Simulation summary

Q: What does r2SCAN-D4//ωB97M-V give for the gas-phase reaction Ta(O)Et3 → Ta(O)HEt2 + C2H4 (remark: not checked against measurements; the saddle lies below the separated products)?
A: The activation enthalpy at 298 K (one step) is 119.0 kJ/mol.

Task: estimate the r2SCAN-D4//ωB97X-D3(BJ) result for the gas-phase reaction SiCl(CH3)3 + SiF(OH)(OSiH3)2 → Si(CH3)3(OSiF(OSiH3)2) + HCl (second reactant: a molecular model of a silanol beside a fluoride; surface modeled: silica) (remark: not checked against measurements).
Answer: activation enthalpy at 298 K (from separated reactants, singlet path) 102.7 kJ/mol

Q: What does ωB97M-V//PBE0-D3(BJ) give for the gas-phase reaction Zn(NHMe)2 → ZnH(NHMe) + HN=CH2 (remark: not checked against measurements)?
A: The activation enthalpy at 298 K (one step) is 179.3 kJ/mol, the Gibbs energy of activation at 298 K and 1 bar (one step) is 183 kJ/mol, the Gibbs energy of activation at 500 K and 1 bar (one step) is 185 kJ/mol and the Gibbs energy of activation at 700 K and 1 bar (one step) is 186 kJ/mol.

Q: What does ωB97M(2)//PBE0-D3(BJ) give for the gas-phase reaction V(OEt)4 + NH3 → V(NH2)(OEt)3 + EtOH (remark: not checked against measurements; the barrier from the reactants' complex may be much higher)?
A: The activation enthalpy at 298 K (one step, from separated reactants) is 53.5 kJ/mol.

Q: What does PBE0-D3(BJ) give for the gas-phase reaction Ti(iPr)(NMe2)3 → TiH(NMe2)3 + propene (remark: not checked against measurements)?
A: The activation enthalpy at 298 K (one step) is 147.2 kJ/mol and the activation entropy at 298 K and 1 bar (one step) is -14 J/(mol K).

Q: What does PBE0-D3(BJ) give for the gas-phase reaction Te(NEtMe)2 + H2O → Te(NEtMe)(OH) + HNEtMe (remark: not checked against measurements; the barrier from the reactants' complex may be much higher)?
A: The activation enthalpy at 298 K (one step, from separated reactants) is 25.0 kJ/mol and the activation entropy at 298 K and 1 bar (one step, from separated reactants) is -153 J/(mol K).

Task: estimate the PBE0-D3(BJ)//ωB97X-D3(BJ) result for the gas-phase reaction Hf(CH3O)3Cp + cyclo[CH2SiH2CH2SiH2] → Hf(CH2SiH2CH2SiH2(cyclo[CHCHCHCHCH]))(CH3O)3 (second reactant: a molecular model of a carbosilane ring of two Si; surface modeled: a low-k organosilicate) (remark: not checked against measurements; another of the model's groups binds in the highest saddle, which may lie too low).
Answer: activation enthalpy at 298 K (from separated reactants, singlet path) 163.4 kJ/mol

Q: What does PW6B95-D3(BJ)//ωB97X-D3(BJ) give for the gas-phase protolysis CoCp2 + CH3OH → Co(CH3O)Cp + CpH (remark: the same calculation in ωB97M-V missed its lab check on activation energies; the saddle lies below the separated products)?
A: The activation enthalpy at 298 K (from separated reactants, quartet path) is 80.9 kJ/mol.

Q: What does ωB97M-V//ωB97X-D3(BJ) give for the metathesis reaction AlF<sub>3</sub> + SiH<sub>2</sub>Cl<sub>2</sub> → AlClF<sub>2</sub> + SiH<sub>2</sub>ClF in the gas phase (remark: not checked against measurements)?
A: The activation enthalpy at 298 K (from separated reactants, singlet path) is -20.2 kJ/mol.

Task: estimate the PBE0-D3(BJ)//ωB97X-D3(BJ) (ωB97X-V for some structures) result for the gas-phase reaction MoOF4 + C6H5OH → Mo(OC6H5)(OH)F4 (second reactant: a molecular model of a phenolic hydroxyl; surface modeled: an oxidised carbon mask, or a resist) (remark: not checked against measurements).
Answer: activation enthalpy at 298 K (from separated reactants, singlet path) 85.6 kJ/mol

Q: What does PBE0-D3(BJ) give for the gas-phase reaction BiH2(OSiMe3) → BiH + SiMe3(OH) (remark: not checked against measurements; the products need a change of spin)?
A: The activation enthalpy at 298 K (one step) is 151.4 kJ/mol and the activation entropy at 298 K and 1 bar (one step) is -2 J/(mol K).

Task: estimate the ωB97M-V//ωB97X-D3(BJ) result for the gas-phase addition MoOCl3 + NH3 → Mo(NH2)(OH)Cl3 (remark: not checked against measurements).
Answer: activation enthalpy at 298 K (from separated reactants, doublet path) 98.5 kJ/mol

Task: estimate the ωB97M-V//PBE0-D3(BJ) result for the gas-phase reaction Hf(NEt2)4 + H2S → Hf(NEt2)3(SH) + HNEt2 (remark: not checked against measurements; the barrier from the reactants' complex may be much higher).
Answer: activation enthalpy at 298 K (one step, from separated reactants) 3.8 kJ/mol, Gibbs energy of activation at 298 K and 1 bar (one step, from separated reactants) 57 kJ/mol, Gibbs energy of activation at 500 K and 1 bar (one step, from separated reactants) 92 kJ/mol and Gibbs energy of activation at 700 K and 1 bar (one step, from separated reactants) 126 kJ/mol

Task: estimate the ωB97M-V//PBE0-D3(BJ) result for the gas-phase reaction Zr(iPr)Cl3 → ZrHCl3 + propene (remark: not checked against measurements; the saddle lies below the separated products).
Answer: activation enthalpy at 298 K (one step) 115.0 kJ/mol, Gibbs energy of activation at 298 K and 1 bar (one step) 119 kJ/mol, Gibbs energy of activation at 500 K and 1 bar (one step) 121 kJ/mol and Gibbs energy of activation at 700 K and 1 bar (one step) 122 kJ/mol

Q: What does RPBE//PBE0-D3(BJ) give for the gas-phase reaction Al(C2H5)2(acac) → Al(CH3C(O)CHC(CH2)O)(C2H5) + C2H6 (acac: acetylacetonate) (remark: the same calculation in ωB97M-V missed its lab check on main-group barriers)?
A: The activation enthalpy at 298 K (one step) is 218.2 kJ/mol.

Task: estimate the r2SCAN-D4//ωB97X-D3(BJ) result for the gas-phase reaction HfCl4 + Si(OCH3)(OSiH3)3 → Hf(OSi(OSiH3)3)Cl3 + CH3Cl (second reactant: a molecular model of a methoxy group; surface modeled: silica) (remark: not checked against measurements; another of the model's groups binds in the highest saddle, which may lie too low).
Answer: activation enthalpy at 298 K (from separated reactants, singlet path) 128.7 kJ/mol